According to RPBE, a 2-atom Mg cluster on bare β-Mo2N(001) (lowest form found, unreacted with the surface) (remark: the same calculation in r2SCAN+rVV10 missed its lab check) has a −E_form per atom of the adsorbed cluster, relative to isolated adatoms (positive = stable) of 0.15 eV, an energy cost of splitting off one atom as an isolated adatom of 0.31 eV, an excess energy per atom relative to the bulk metal of 0.03 eV and an E_b = (E_slab + n E_atom − E_cluster/slab)/n of 1.31 eV.